Simulation summary

| compound | symmetry | system | functional | remark | result |
|---|---|---|---|---|---|
| ordered Ga0.75Al0.25Sb | P-43m | (210)-oriented surface, half a layer of Ga termination above half a layer of Sb, Ga (out of GaAl) and 2 Sb, from the bulk band edges | r2SCAN+rVV10 | - | electron affinity (EA) 3.75 eV |
| Hf2ON2 | I4/mmm | O self-interstitial (O_i) | r2SCAN with HSE06 band edges | further charges may be stable | (0/-2) charge transition level above the VBM 1.68 eV; (0/-2) charge transition level below the CBM 1.34 eV |